DFT results

Compound; Case; Functional; Remark; CQ(²⁵Mg) [MHz]; Atomic spin population (Voronoi partitioning) [electrons]
magnesium monoxide; fluorine-gallium pair (F_O–Ga_Mg), charge +1, spin 1/2, about C4v symmetry, nucleus: Mg with 1 F at 1.95 Å and 5 O at 1.99 to 2.10 Å, 4.49 Å from the atom with the most spin; DD-PBE0 on HSE06 geometries; this charge is never the stable one; -3.19; 0.003